DFT results

[MACE-MPA-0 (machine-learned potential)] In₂GaAlO₄ (P312): bulk modulus = 129 GPa